Within r2SCAN+rVV10, the zinc tin selenide Zn2SnSe4 [No. 121] is found to have an rms atomic displacement of zinc per Cartesian direction at 298 K of 0.117 Å, an rms atomic displacement of tin per Cartesian direction at 298 K of 0.103 Å and an rms atomic displacement of selenium per Cartesian direction at 298 K of 0.105 Å.
Within r2SCAN, BABF [No. 190] is found to have an E_hull of 0.0 meV atom⁻¹, a cohesion energy of 6.21 eV atom⁻¹ and a crystal density of 4.47 g/cc.